Q: What does r2SCAN+rVV10 give for Br2 Pd1 S6 (P-1, No. 2)?
A: The electron effective mass at 17° from [1−10] is 0.52 m0, the electron effective mass at 12° from [01−1] is 4.9 m0 and the electron effective mass at 25° from [101] is 13 m0.

Task: estimate the HSE06 hybrid DFT result for SrMg5Si3 (Cmcm).
Answer: calculated band-gap energy 0.0 eV